Task: estimate the r²SCAN+rVV10 result for CoPd2Se6 [C2/m].
Answer: nearest neighbours (Co–Se) 2.36 Å and nearest neighbours (Pd–Se) 2.48 Å

Q: What does DFT-r2SCAN give for BaHgO2 [P6322]?
A: The nearest neighbours (Hg–O) is 1.98 Å and the nearest neighbours (Ba–O) is 2.66 Å.

Task: estimate the DFT-r2SCAN result for Ti5NbIn2 [I4/mmm].
Answer: nearest neighbours (Ti–Nb) 2.81 Å, nearest neighbours (Ti–Ti) 2.81 Å and nearest neighbours (Ti–In) 2.95 Å

Task: estimate the DFT-r2SCAN result for MnRh2Zn [P4/mmm].
Answer: nearest neighbours (Mn–Rh) 2.60 Å and nearest neighbours (Rh–Zn) 2.60 Å